compound; symmetry; system; theory; trapping energy [eV]; level above valence band [eV]; distortion energy [eV]; hopping barrier [eV]
SrB2O4; Pbcn; self-trapped hole; r2SCAN; 1.02; 2.44; 1.42; 0.42